First-principles data

Crystal  Space group  Case  Method  Remark  EA [eV]
NbWReS6  Cm  sheet, 2 layers  PBE+D3(BJ)  doubtful  4.37